Q: What does DFT-PBEsol give for the band of the O-H stretch of OH bonded to Hf and Si (one mode per cell) at the reacting site after the step O-HfBr3* + H2O → O-HfBr2(OH)* + HBr (earlier: HfBr4 binds at O-H and loses Br as HBr) on low-cristobalite SiO2(101) (single-silanol coverage: 4.9 nm⁻²) (1.6 nm² cell) (remark: such values missed their lab check in r2SCAN+rVV10; the product may have lower forms)?
A: The harmonic wavenumber is 3592 cm-1.

Q: What does DFT-PBEsol give for the band of the symmetric Si-H stretch of SiH2 bonded to two Ge (one mode per cell) at the reacting site before the step SiH2* → SiH* + H* (bridging neighbouring atoms of two dimers in one row (Ge and Ge)) on Si(001)-2×1 surface with an Ge top layer, clean apart from the reacting site (2.4 nm² cell)?
A: The harmonic wavenumber is 2063 cm-1.

Q: What does r2SCAN+rVV10 give for the band of the umbrella of CH3 bonded to Si (2 modes per cell) at the reacting site after the step SiMe3(NMe2) → SiMe3* + NMe2* on bare β-Si3N4(0001) (1.5 nm² cell) (remark: such values missed their lab check in r2SCAN+rVV10; the product may have lower forms)?
A: The harmonic wavenumber (intensity-weighted mean) is 1277 cm-1 and the harmonic wavenumber with D in place of H is 1004 cm-1.

Q: What does DFT-PBEsol give for the band of the bend of OH bonded to Ga and In (one mode per cell) at the reacting site before the step O-HfCl3* + H2O → O-HfCl2(OH)* + HCl (earlier: HfCl4 binds at O-H and loses Cl as HCl) on amorphous InGaZnO4 with 6.9 OH per nm² (1.2 nm² cell) (remark: such values missed their lab check in r2SCAN+rVV10; one small patch, and a learned potential made the glass; other bonds also changed, which the equation doesn't show)?
A: The harmonic wavenumber is 921 cm-1.